DFT results

According to r2SCAN+D3(BJ), Mg at the Na position in CsNaPH [P3m1, trigonal] (1/9 substitution) (remark: doubtful: the result may have an error that comes from the set-up or the analysis) has a largest spin moment on one atom of 0.118 μB. According to DFT-r2SCAN, ordered Hf0.75Zr0.25IrSn [Pm, monoclinic] has a volume of 19.4 Å³/atom. At the DFT-r2SCAN level, Zn at the Fe position (11-fold site) in MgFe6P4 [P-6m2, hexagonal] (dopant: Zn, 8.33%) (remark: doubtful) shows a lattice constant a of 6.723 Å, a lattice constant c of 3.380 Å, a mean distance from the doped site to its 11 nearest neighbours of 2.575 Å and a change in volume per atom of 8.723 %. According to HSE06+D3(BJ), Br at the Se position (site 2 of 3) in ordered ReS0.5Se1.5 [P-1, triclinic] (1/18 substitution) (remark: doubtful: it includes the strain energy of another functional's geometry) has a substitution energy of 1.19 eV. According to r2SCAN+D3(BJ), an atomically thin sheet of W2SnS4Se2 [Cm, monoclinic] (2-layer-thick film) has a mean distance to the nearest neighbour of 2.462 Å, a height between the outermost atoms of 9.675 Å and a mean spacing of the layers of 6.249 Å. At the DFT-HSE06 level, a neutral Ge vacancy in Hf4AuGeN2 [P-6m2, hexagonal] (32-atom supercell, referenced to the pure elements) (remark: doubtful: it includes the strain energy of another functional's geometry) shows a formation energy of 2.06 eV. According to MACE-MPA-0 (machine-learned potential), ordered Sr0.875Ca0.125Mg0.25Zn0.75 [Fmm2, orthorhombic] has a formation energy of -0.14 eV/atom. According to OFR2, a neutral La vacancy in La2RuPt3P4 [P-4m2] (30-atom cell) has a density of states within about 0.4 eV of the Fermi level of 0.544 states/eV per atom. According to DFT-r2SCAN, Cd3S2Te [P3m1, trigonal] has a computed widest gap near the Fermi level of 0.331 eV and a computed gap between filled and empty levels of 0.331 eV. According to DFT-PBEsol, Cr2Cu2SbS6 [C2/m] has a volume of 20.7 Å³/atom. According to DFT-r2SCAN, an atomically thin sheet of ordered Mg0.5Cd0.5I2 [P2/m, monoclinic] (2-layer-thick film) has an ionization energy of 6.64 eV. According to DFT-PBEsol, Li3TaNb2Co3Al3 [Imm2] (remark: doubtful) has a mean electron effective mass of 0.31 m_e. At the PET-OMat-S+D3(BJ) (machine-learned potential) level, a neutral Cu interstitial defect in K2CdSn [Cmcm, orthorhombic] (32-atom supercell, referenced to the pure elements) shows a formation energy of 1.50 eV. At the DFT-r2SCAN level, the (100) facet of MgIrGe [P4/nmm, tetragonal] (6.1 Å slab) shows a density of states within about 0.2 eV of the Fermi level of 0.491 states/eV per atom. At the mBEEF level, a neutral Nb vacancy in NbMoSi [Pnma] (24-atom cell) shows a density of states within about 0.4 eV of the Fermi level of 0.576 states/eV per atom. According to DFT-r2SCAN, the (100) facet of Ta2NbSi2 [P4/mbm, tetragonal] (10.0 Å slab) has a surface energy of 2.59 J/m2.